Calculated properties

- GaAl3P4 (P-43m), Ag on Al's site, an ordered alloy: DD-RSH-CAM distance from the Ag atom to its nearest neighbour, P (charge -2) 2.47 Å, displacement of the Ag atom from the lattice site (charge -2) 0.01 Å